Crystal; Symmetry; Functional; Total magnetic moment per atom [Bohr magnetons per atom]
CoPdP; P4/nmm; DFT (PBE); 0.00
Li5Ni8Al5O18; C2/m; r²SCAN+U; 0.00
Na3MgNbO5; C2; DFT (r2SCAN); 0.00
CdFeMo2O8; P2; r²SCAN+U; 0.00
Sr2SiP4; I-42d; DFT (r2SCAN); 0.00
LuYCl6; Fm-3m; r²SCAN0; 0.00
NaBiS2; R-3m; DFT (r2SCAN); 0.00
MnTaO4; P-1; r²SCAN+U; 0.00